{"compound": "a-Si3N4 with an areal density of 4.3 per nm² for NH2 and 4.3 per nm² for NH", "system": "reaction [C2H4S2]H* + MoO2Cl2 → [C2H4S2]MoO2Cl* + HCl at a full inhibitor layer of 1,2-ethanedithiol (bound by ethanedithiol + NH2* → C2H5S2* + NH3; 3.4 per nm²), less one molecule per cell,, 1.16 nm² cell, gas at 10 Pa", "method": "transition-state theory on r2SCAN+rVV10", "remark": "not checked against measurements; its edge-sharing tetrahedra may be unusually reactive; one patch of a glass that a learned potential made; the reference layer relaxed to a lower form; the slab has a lower form; with estimated vibrations", "Arrhenius activation energy of the reaction from the adsorbed state (400 °C) [eV]": 0.97, "log10 of the prefactor of the reaction from the adsorbed state in s⁻¹ (400 °C)": 14.3, "log10 of the rate constant of the reaction from the adsorbed state in s⁻¹ (400 °C)": 7.1, "log10 of the reverse rate constant in s⁻¹ (400 °C)": 10.8, "log10 of the reaction probability per collision (400 °C)": -5.6}
{"compound": "amorphous SiO2 with 4.1 OH per nm²", "system": "reaction W(CO)6 → W(CO)5* + CO at a full inhibitor layer of (dimethylamino)trimethylsilane (bound by SiMe3(NMe2) + H* → SiC3H9* + C2H7N; 2.8 per nm²), 1.45 nm² cell, gas at 10 Pa", "method": "transition-state theory on rev-vdW-DF2//r2SCAN+rVV10", "remark": "not checked against measurements; an unconfirmed saddle; one patch of a glass that a learned potential made; the slab has a lower form; with estimated vibrations", "Arrhenius activation energy of the reaction from the adsorbed state (250 °C) [eV]": 2.30, "log10 of the rate constant of the reaction from the adsorbed state in s⁻¹ (250 °C)": -10.1, "log10 of the reverse rate constant in s⁻¹ (250 °C)": 8.2, "log10 of the reaction probability per collision (250 °C)": -23.2}